DFT results

* lanthanum hydride (La2H5) in P63/mmc: r²SCAN+rVV10 highest plasma frequency of any direction 2.63 eV, difference between the highest and the lowest plasma frequency 0.90 eV
* Nb-Os compound Nb3Os in P4/mmm: phonons alone in r²SCAN, at 300 K mean free path of electrons at 300 K in r2SCAN 17.2 nm
* AcCa2HF6 in Imm2: r²SCAN formation energy -3.81 eV/atom
* LiCoGe in P4/nmm: GGA-PBEsol resistivity at 300 K of a square wire 8 nm wide 32.5 μΩ cm
* Lu3Ag2AuO6 in C2/m: r²SCAN hole mass in the heaviest direction 1.44 mₑ, holes' distance to the next band at their edge 0.63 eV, electrons' least distance to the next band, among the states near their edge 1.61 eV, holes' least distance to the next band, among the states near their edge 0.07 eV
* cesium thallium fluoride (CsTlF4) in P4/mmm: r²SCAN magnetic moment 0.00 μB/atom
* lithium phosphide (LiP) in P3221, gap: HSE06, wavelength: 589, thickness: 500: an independent-particle absorption spectrum (r²SCAN+D4, shifted to HSE06's gap) theoretical height of the onset of absorption above the band gap 0.56 eV, spread of the onset of absorption between polarisations 0.09 eV, absorption coefficient at 589 nm 11.57 per μm, limiting solar efficiency of a film 500 nm thick 12.8 %, refractive index at 589 nm 4.02, birefringence at 589 nm 1.872
* barium cadmium bismuth phosphide (BaCdBiP) in I4/mmm: r²SCAN+rVV10 magnetic moment 0.00 μB/atom
* HgTl2GeS4 in I-42m: r²SCAN density 6.62 g/cm³, cohesive energy 2.96 eV/atom
* IO2F in P212121: r²SCAN+rVV10 magnetic moment 0.00 μB/atom
* Rb2NbO3F in I4mm: r²SCAN density 4.74 g/cm³, energy above competing phases -5 meV/atom, cohesive energy 5.26 eV/atom
* Y2AsO3F3 in P-1: HSE theoretical band gap 5.50 eV